Computed values

WMoGeSi3 (No. 38) / BLYP / density of states within about 0.2 eV of the Fermi energy: 0.134 states/eV per atom
RhCu2Al2 (R3m), on the lattice of NiCu2Al2 / LAK / density of states within about 0.2 eV of the Fermi energy: 0.403 states/eV per atom
AuInAsBr (P3m1), on the lattice of AuInAsI / PBEsol+D3 / density of states within about 0.2 eV of the Fermi energy: 0.569 states/eV per atom / mean Fermi speed: 3.140 10⁵ m/s
WRu (No. 123) / r2SCAN / density of states within about 0.2 eV of the Fermi energy: 0.936 states/eV per atom / mean Fermi speed: 6.181 10⁵ m/s
PbSi7 (No. 160) / vdW-DF / density of states within about 0.2 eV of the Fermi energy: 0.115 states/eV per atom
L12 TaIr3 / optB88-vdW / density of states within about 0.2 eV of the Fermi energy: 0.373 states/eV per atom / mean Fermi speed: 6.010 10⁵ m/s / isotropic shear modulus μ (Hill approximation): 203.4 GPa / isotropic Young's modulus in the Voigt–Reuss–Hill (VRH) scheme: 504.7 GPa / elastic constant C11: 530.3 GPa / elastic constant C12: 221.6 GPa
TaNbSiGe (No. 25) / r2SCAN / density of states within about 0.2 eV of the Fermi energy: 0.339 states/eV per atom
WTi2 (No. 139), -1.5% biaxial strain in the (001) plane / PBEsol / density of states within about 0.2 eV of the Fermi energy: 1.650 states/eV per atom / mean Fermi speed: 2.845 10⁵ m/s / E_strained − E_unstrained: 5.149 meV per atom / avg. in-plane stress (+ = tension): -3.510 GPa
Pt2PdNiSi4 (No. 6) / r2SCAN / density of states within about 0.2 eV of the Fermi energy: 0.282 states/eV per atom
PtMn3 (No. 221) / PBE (remark: not the ground state) / density of states within about 0.2 eV of the Fermi energy: 1.212 states/eV per atom / mean Fermi speed: 3.579 10⁵ m/s / DOS spin polarization near EF: 15.66 % / largest local spin magnetic moment μ_spin: 0.764 μB; vs measured: ordered moment = 3 μB (cubic, for Mn, 77 K)
GeSi4C4Sn (No. 156), +2% biaxial strain in the (10-10) plane / LDA / density of states within about 0.2 eV of the Fermi energy: 0.120 states/eV per atom
VNb3N4 (No. 166), at 4 GPa / PBE / density of states within about 0.2 eV of the Fermi energy: 0.610 states/eV per atom
TiMoN2 (Pmm2), +2% biaxial strain in the (100) plane, other dimensions held / PBEsol (remark: doubtful) / density of states within about 0.2 eV of the Fermi energy: 0.097 states/eV per atom
Au3CdPb (No. 156), -1.5% uniaxial strain along [11-20] / PBE / density of states within about 0.2 eV of the Fermi energy: 0.288 states/eV per atom
WN (tungsten mononitride) (No. 139) / PBE / density of states within about 0.2 eV of the Fermi energy: 0.397 states/eV per atom
Al4Se3 (R-3m) / SCAN / density of states within about 0.2 eV of the Fermi energy: 0.344 states/eV per atom
purple plague (AuAl2), +0.5% uniaxial strain along [111] / LDA (VWN) / density of states within about 0.2 eV of the Fermi energy: 0.307 states/eV per atom / mean Fermi speed: 10.87 10⁵ m/s
PbWS3Se (No. 156) / rev-vdW-DF2 / density of states within about 0.2 eV of the Fermi energy: 0.679 states/eV per atom
TeSe (No. 123) / LAK / density of states within about 0.2 eV of the Fermi energy: 0.547 states/eV per atom / mean Fermi speed: 14.36 10⁵ m/s
K3CoF6 (potassium hexafluorocobaltate(III)) (No. 225) / PBEsol / density of states within about 0.2 eV of the Fermi energy: 0.754 states/eV per atom / DOS spin polarization near EF: -99.99 % / largest local spin magnetic moment μ_spin: 3.107 μB
HgZnSe2 (R-3m), on the lattice of PbZnSe2 / PBE / density of states within about 0.2 eV of the Fermi energy: 0.438 states/eV per atom
W4Ag (No. 69), -1.2% biaxial strain in the (001) plane / PBEsol / density of states within about 0.2 eV of the Fermi energy: 0.536 states/eV per atom
TaTiSi2 (No. 166), -3% biaxial strain in the (0001) plane, other dimensions held / PBE / density of states within about 0.2 eV of the Fermi energy: 0.544 states/eV per atom / mean Fermi speed: 4.289 10⁵ m/s
Ni4SiGe3 (No. 6) / PBE / density of states within about 0.2 eV of the Fermi energy: 0.269 states/eV per atom
TiMo (No. 166), at 6 GPa / revTPSS / density of states within about 0.2 eV of the Fermi energy: 1.191 states/eV per atom / mean Fermi speed: 4.266 10⁵ m/s
HfZrC2 (No. 166), -3.6% uniaxial strain along [1-100], other dimensions held / PBE / density of states within about 0.2 eV of the Fermi energy: 0.144 states/eV per atom / E_strained − E_unstrained: 25.43 meV per atom / σ (uniaxial, tension positive): -18.02 GPa
TeMoS6 (No. 123) / r²SCAN+rVV10 / density of states within about 0.2 eV of the Fermi energy: 0.606 states/eV per atom
NbReS2Te2 (No. 187), at 4 GPa / r²SCAN+rVV10 / density of states within about 0.2 eV of the Fermi energy: 0.933 states/eV per atom
rock-salt mercury sulfide (No. 225), at 4 GPa / r2SCAN / density of states within about 0.2 eV of the Fermi energy: 0.421 states/eV per atom / mean Fermi speed: 5.466 10⁵ m/s
V2OSeI2 (P4mm) / PBE / density of states within about 0.2 eV of the Fermi energy: 0.885 states/eV per atom / DOS spin polarization near EF: 14.67 % / largest local spin magnetic moment μ_spin: 1.507 μB
hcp lanthanum (No. 194) / r2SCAN / density of states within about 0.2 eV of the Fermi energy: 1.455 states/eV per atom / mean Fermi speed: 4.530 10⁵ m/s
SrScIr4 (No. 216), +4.5% biaxial strain in the (001) plane / MS2 / density of states within about 0.2 eV of the Fermi energy: 0.760 states/eV per atom